Calculated properties

Q: What does PET-OMat-S (machine-learned potential) give for a neutral Au-on-Zn antisite in Au<sub>4</sub>AgZn<sub>2</sub>Al in #166 (32-atom cell, from the pure elements)?
A: The energy of formation is 0.37 eV.

Q: What does r2SCAN+SOC give for a neutral Te vacancy in a sheet of ordered SnS<sub>1.5</sub>Te<sub>0.5</sub> (36-atom cell, from the pure elements) (remark: doubtful: it includes the strain energy of another functional's geometry)?
A: The energy of formation is 1.45 eV.